Computed values

According to r²SCAN, BeCdSn2P4 in I-4 has a bulk modulus of 72 GPa.
At the r2SCAN+rVV10 level, Mg8Dy3 in R-3m shows a bulk modulus of 43 GPa.
At the r²SCAN level, SrLiAs in Pnma shows a bulk modulus of 42 GPa.
At the r²SCAN level, CaGeF6 in R-3 shows a bulk modulus of 12 GPa.